M-phase (P21/c) Hf0.5Zr0.5O2 (110) film with 8 layers of metal ions and vacuum on both sides, alternating Hf and Zr planes, bare surfaces
functional: r2SCAN+rVV10
remark: not checked against measurements; the k-mesh can miss a band edge
electron affinity (EA) from the bulk conduction band minimum, higher-vacuum-level face: 1.83 eV
electron affinity χ of the lower-E_vac face, referenced to the bulk conduction band minimum: 1.79 eV

slab model of the orthorhombic Pbcn HfO2 (110) surface (free-standing, 4 cation layers), indices for (a, b, c) = (4.9, 5.7, 5.2) Å, 2 H2O(ads) per 39 Å² on each side
functional: one-shot HSE06 on r2SCAN+rVV10 orbitals and geometries
remark: not checked against measurements; sensitive to the arrangement of H; the k-mesh can miss a band edge
electron affinity measured from the bulk E_C to the mean of the two surface vacuum levels: 1.54 eV

free-standing ZrO2 slab (parent phase: antipolar orthorhombic Pbca, orientation: (210), cation layers: 3), indices in the a, b, c = 10.1, 5.3, 5.1 Å setting, adsorbate-free
functional: r2SCAN+rVV10
remark: not checked against measurements; it may have no barrier to the lower form; only metastable; the k-mesh can miss a band edge
electron affinity (EA) from the bulk conduction band minimum, higher-vacuum-level face: 1.91 eV
electron affinity χ of the lower-E_vac face, referenced to the bulk conduction band minimum: 1.65 eV